DFT results

3C-GaP, P self-interstitial, charge 0, spin 1/2, about Cs symmetry, nucleus: P with 1 P at 2.10 Å and 1 Ga at 2.24 Å, part of the defect and with the most spin by r2SCAN on HSE06 geometries (remark: the isotropic part lacks core polarization) => ³¹P isotropic hyperfine interaction a_iso 134 MHz, ³¹P dipolar HFC A_dip (A∥ = A_iso + 2A_dip) 191 MHz